r2SCAN with independent particles and HSE06's gap, where absorption reaches 1 per μm run on orthorhombic LaGaO3 in Pnma (remark: by direct transitions alone, 0.16 eV above the indirect gap) finished: threshold energy hν for an absorption coefficient of 1 per micron = 5.61 eV
r²SCAN run on malayaite (CaSnSiO5) finished: ion-clamped dielectric constant (r²SCAN) = 3.21